DFT (PBEsol) predicts that chalcopyrite silver thioaluminate in I-42d, tetragonal has a B0 of 75 GPa.

DFT (PBEsol) gives ReMoS₂Se₂ in P3m1, trigonal an electronic density of states near the Fermi level (within about 0.2 eV) of 0.486 states/eV per atom.